Simulation summary

r2SCAN+rVV10 gives an initially bare wurtzite ZnO(10-10) slab with 0.7 adsorbed HF per nm² (1.34 nm² cell) a mean net atomic charge (Bader) of added F with 2 Zn neighbours of -0.76 e and a mean F-Zn bond distance for added F coordinated to 2 Zn of 2.003 Å.
r2SCAN+rVV10 gives the (0001) face of low quartz (SiO2), initially adsorbate-free and closed by Si–O–Si linkages, with HF adsorbed to an areal density of 2.8 nm⁻² (1.44 nm² cell) (remark: a rebuilt layer, which a real surface needn't reach) a mean net atomic charge (Bader) of added F with 1 Si neighbours of -0.86 e and a mean F-Si bond distance for added F coordinated to 1 Si of 1.567 Å.
r2SCAN+rVV10 gives AlN(10-10), with one OH on each top Al and one H on each top N, after replacing 2.2 OH per nm² by Cl (0.93 nm² cell) (remark: the starting surface has a lower form) a mean net atomic charge (Bader) of added Cl with 1 Al neighbours of -0.83 e and a mean Cl-Al bond distance for added Cl coordinated to 1 Al of 2.143 Å.
r2SCAN+rVV10 gives restructured clean β-Ga2O3(010) after a surface uptake of 10.2 HF nm⁻² (1.37 nm² cell) (remark: a rebuilt layer, which a real surface needn't reach) a mean net atomic charge (Bader) of added F with 2 Ga neighbours of -0.75 e and a mean F-Ga bond distance for added F coordinated to 2 Ga of 1.929 Å.
r2SCAN+rVV10 predicts that originally adsorbate-free diamond(100) with rows of non-buckled dimers in 2×1 order, with 7.9 H nm⁻² added by adsorption (1.01 nm² cell) (remark: r2SCAN+rVV10's magnetism here may be an artefact) has a mean net atomic charge (Bader) of added H with 1 C neighbours of 0.01 e and a mean H-C bond distance for added H coordinated to 1 C of 1.091 Å.
r2SCAN+rVV10 predicts that silicon (100)-(2×1) whose dimers each hold one OH and one hydrogen, all OH on the same side of the row, after 2.5 OH per nm² are replaced by chlorine (1.18 nm² cell) has a mean net atomic charge (Bader) of added Cl with 1 Si neighbours of -0.78 e and a mean Cl-Si bond distance for added Cl coordinated to 1 Si of 2.080 Å.
r2SCAN+rVV10 predicts that hydroxylated rutile SnO2(110), with 4.7 terminal OH and 4.7 bridging OH per nm², after replacing 9.3 OH per nm² by F (1.29 nm² cell) (remark: sensitive to the slab's thickness) has a mean net atomic charge (Bader) of added F with 1 Sn neighbours of -0.70 e and a mean F-Sn bond distance for added F coordinated to 1 Sn of 1.898 Å.
r2SCAN+rVV10 predicts that hydroxylated bixbyite In2O3(111), with 3.4 bridging OH per nm², after replacing 1.1 OH per nm² by Cl (1.78 nm² cell) has a mean net atomic charge (Bader) of added Cl with 2 In neighbours of -0.69 e and a mean Cl-In bond distance for added Cl coordinated to 2 In of 2.708 Å.
r2SCAN+rVV10 gives initially adsorbate-free monoclinic HfO2(001) (restructured, HF uptake of 11.4 molecules nm⁻²) (1.05 nm² cell) (remark: a rebuilt layer, which a real surface needn't reach) a mean net atomic charge (Bader) of added H with 1 O neighbours of 0.63 e and a mean H-O bond distance for added H coordinated to 1 O of 0.970 Å.